crystal & system & theory & remark & result \\
\hline
gas-phase reaction SbEtCl2 → SbCl2 + Et & - & ωB97M(2)//PBE0-D3(BJ) & - & bond dissociation energy at 298 K (as an enthalpy) 243.7 kJ/mol \\
the gas-phase reaction Mg(nPr)Cl → MgCl + nPr & - & ωB97M(2)//PBE0-D3(BJ) & not checked against measurements & bond dissociation energy at 298 K (as an enthalpy) 237.8 kJ/mol \\
gas-phase reaction MoO2Cl2(OH2) → MoO2Cl2 + H2O & - & ωB97M(2)//PBE0-D3(BJ) & this method missed its lab check & bond dissociation energy at 298 K (as an enthalpy) 37.3 kJ/mol \\
gas-phase reaction InBr3(NMe3) → InBr3 + NMe3 & - & ωB97M-V//PBE0-D3(BJ) & this method missed its lab check & bond dissociation energy at 298 K (as an enthalpy) 143.0 kJ/mol; ΔG_rxn at 298 K and 1 bar 92 kJ/mol; ΔG_rxn at 500 K and 1 bar 56 kJ/mol; ΔG_rxn at 700 K and 1 bar 20 kJ/mol \\
gas-phase reaction Ti(SiH3)(NMe2)3 → Ti(NMe2)3 + SiH3 & - & CCSD(T)//PBE0-D3(BJ) & not checked against measurements & bond dissociation energy at 298 K (as an enthalpy) 257.5 kJ/mol \\
gas-phase reaction SnCl3(OMe) → SnCl3 + OMe & - & ωB97M-V//PBE0-D3(BJ) & not checked against measurements & bond dissociation energy at 298 K (as an enthalpy) 293.9 kJ/mol; ΔG_rxn at 298 K and 1 bar 245 kJ/mol; ΔG_rxn at 500 K and 1 bar 210 kJ/mol; ΔG_rxn at 700 K and 1 bar 176 kJ/mol \\
gas-phase reaction GeMe3Et → GeMe3 + Et & - & r²SCAN-D4//PBE0-D3(BJ) & - & bond dissociation energy at 298 K (as an enthalpy) 291.6 kJ/mol \\
the gas-phase reaction BHBr2 → BHBr + Br & - & r²SCAN-D4//PBE0-D3(BJ) & not checked against measurements & bond dissociation energy at 298 K (as an enthalpy) 419.2 kJ/mol \\
gas-phase reaction ZnMeI → ZnMe + I & - & PBE0-D3(BJ) & - & bond dissociation energy at 298 K (as an enthalpy) 331.8 kJ/mol; reaction entropy change at 298 K, 1 bar 127 J/(mol K) \\
gas-phase reaction ZrF4(thf) → ZrF4 + THF & thf: tetrahydrofuran & CCSD(T)//PBE0-D3(BJ) & not checked against measurements & bond dissociation energy at 298 K (as an enthalpy) 98.9 kJ/mol \\
gas-phase reaction Ru(CO)4(thf) → Ru(CO)4 + THF & thf: tetrahydrofuran & ωB97M-V//PBE0-D3(BJ) & this method missed its lab check & bond dissociation energy at 298 K (as an enthalpy) 63.3 kJ/mol; ΔG_rxn at 298 K and 1 bar 14 kJ/mol; ΔG_rxn at 500 K and 1 bar -22 kJ/mol; ΔG_rxn at 700 K and 1 bar -58 kJ/mol \\
the gas-phase reaction Pt(CO)3(PMe3) → Pt(CO)3 + PMe3 & - & r²SCAN-D4//PBE0-D3(BJ) & not checked against measurements & bond dissociation energy at 298 K (as an enthalpy) 121.5 kJ/mol \\
the gas-phase reaction YCp2(NMe2) → YCp2 + NMe2 & - & CCSD(T)//PBE0-D3(BJ) & not checked against measurements; the program warned about an electronic state & bond dissociation energy at 298 K (as an enthalpy) 362.8 kJ/mol \\
gas-phase reaction InH2(CF3) → InH(CF3) + H & - & PBE0-D3(BJ) & not checked against measurements & bond dissociation energy at 298 K (as an enthalpy) 284.0 kJ/mol; reaction entropy change at 298 K, 1 bar 112 J/(mol K) \\
the gas-phase reaction BiMe2(iBu) → BiMe2 + iBu & - & r²SCAN-D4//PBE0-D3(BJ) & not checked against measurements & bond dissociation energy at 298 K (as an enthalpy) 183.6 kJ/mol \\
gas-phase reaction SiH2(PMe3) → SiH2 + PMe3 & - & ωB97M-V//PBE0-D3(BJ) & not checked against measurements & bond dissociation energy at 298 K (as an enthalpy) 157.9 kJ/mol; ΔG_rxn at 298 K and 1 bar 116 kJ/mol; ΔG_rxn at 500 K and 1 bar 87 kJ/mol; ΔG_rxn at 700 K and 1 bar 59 kJ/mol \\
the gas-phase reaction Rh(Me-amd)(C2H4)2 → Rh(C2H4)2 + Me-amd & Me-amd: N,N'-dimethylacetamidinato & PBE0-D3(BJ) & not checked against measurements & bond dissociation energy at 298 K (as an enthalpy) 302.7 kJ/mol; reaction entropy change at 298 K, 1 bar 188 J/(mol K) \\
gas-phase reaction GaMe2(OSiMe3) → GaMe2 + OSiMe3 & - & ωB97M(2)//PBE0-D3(BJ) & not checked against measurements & bond dissociation energy at 298 K (as an enthalpy) 480.2 kJ/mol \\
gas-phase reaction SiH3(OEt) → SiH3 + OEt & - & CCSD(T)//PBE0-D3(BJ) & not checked against measurements & bond dissociation energy at 298 K (as an enthalpy) 463.6 kJ/mol \\
gas-phase reaction InBr3(PH3) → InBr3 + PH3 & - & PBE0-D3(BJ) & this method missed its lab check & bond dissociation energy at 298 K (as an enthalpy) 65.2 kJ/mol; reaction entropy change at 298 K, 1 bar 132 J/(mol K) \\
gas-phase reaction GaMe2(NHEt) → GaMe2 + NHEt & - & ωB97M-V//PBE0-D3(BJ) & not checked against measurements & bond dissociation energy at 298 K (as an enthalpy) 358.7 kJ/mol; ΔG_rxn at 298 K and 1 bar 307 kJ/mol; ΔG_rxn at 500 K and 1 bar 270 kJ/mol; ΔG_rxn at 700 K and 1 bar 233 kJ/mol \\
gas-phase reaction Pt(dmap)2 → Pt(dmap) + dmap & dmap: 1-dimethylamino-2-propoxo & PBE0-D3(BJ) & not checked against measurements & bond dissociation energy at 298 K (as an enthalpy) 494.3 kJ/mol; reaction entropy change at 298 K, 1 bar 257 J/(mol K) \\
gas-phase reaction Zr(MeCp)I3 → Zr(MeCp)I2 + I & - & PBE0-D3(BJ) & not checked against measurements & bond dissociation energy at 298 K (as an enthalpy) 313.0 kJ/mol; reaction entropy change at 298 K, 1 bar 149 J/(mol K) \\
the gas-phase reaction Mo(CO)6 → Mo(CO)5 + CO & - & ωB97M(2)//PBE0-D3(BJ) & this method missed its lab check & bond dissociation energy at 298 K (as an enthalpy) 167.1 kJ/mol \\
gas-phase reaction ZnI → Zn + I & - & ωB97M-V//PBE0-D3(BJ) & - & bond dissociation energy at 298 K (as an enthalpy) 93.3 kJ/mol; ΔG_rxn at 298 K and 1 bar 70 kJ/mol; ΔG_rxn at 500 K and 1 bar 54 kJ/mol; ΔG_rxn at 700 K and 1 bar 38 kJ/mol \\
gas-phase reaction ZrBr → Zr + Br & - & PBE0-D3(BJ) & not checked against measurements; spin-orbit coupling is treated only roughly; a ground state's spin is unsure & bond dissociation energy at 298 K (as an enthalpy) 424.1 kJ/mol; reaction entropy change at 298 K, 1 bar 91 J/(mol K) \\
gas-phase reaction SbH2(OH) → SbH2 + OH & - & ωB97M-V//PBE0-D3(BJ) & not checked against measurements & bond dissociation energy at 298 K (as an enthalpy) 316.2 kJ/mol; ΔG_rxn at 298 K and 1 bar 273 kJ/mol; ΔG_rxn at 500 K and 1 bar 244 kJ/mol; ΔG_rxn at 700 K and 1 bar 215 kJ/mol \\
gas-phase reaction Cu(iPr-amd)2 → Cu(iPr-amd) + iPr-amd & iPr-amd: N,N'-diisopropylacetamidinato & ωB97M-V//PBE0-D3(BJ) & not checked against measurements & bond dissociation energy at 298 K (as an enthalpy) 264.1 kJ/mol; ΔG_rxn at 298 K and 1 bar 199 kJ/mol; ΔG_rxn at 500 K and 1 bar 152 kJ/mol; ΔG_rxn at 700 K and 1 bar 105 kJ/mol \\
gas-phase reaction W(tBu)F5 → WF5 + tBu & - & ωB97M-V//PBE0-D3(BJ) & - & bond dissociation energy at 298 K (as an enthalpy) 162.2 kJ/mol; ΔG_rxn at 298 K and 1 bar 97 kJ/mol; ΔG_rxn at 500 K and 1 bar 53 kJ/mol; ΔG_rxn at 700 K and 1 bar 10 kJ/mol \\
gas-phase reaction YCp2Me → YCp2 + Me & - & ωB97M(2)//PBE0-D3(BJ) & not checked against measurements & bond dissociation energy at 298 K (as an enthalpy) 284.3 kJ/mol \\
gas-phase reaction In(Me-amd)3 → In(Me-amd)2 + Me-amd & Me-amd: N,N'-dimethylacetamidinato & r²SCAN-D4//PBE0-D3(BJ) & not checked against measurements & bond dissociation energy at 298 K (as an enthalpy) 300.4 kJ/mol \\
gas-phase reaction GeCl3(OtBu) → GeCl2(OtBu) + Cl & - & r²SCAN-D4//PBE0-D3(BJ) & - & bond dissociation energy at 298 K (as an enthalpy) 366.3 kJ/mol \\